Computed values

- gaseous B(CF3)3⁻, doublet, anion of: tris(trifluoromethyl)borane: ωB97X-D3(BJ) boron–carbon distance (centre to ligand) 1.595 Å, θ_C-B-C 119 degrees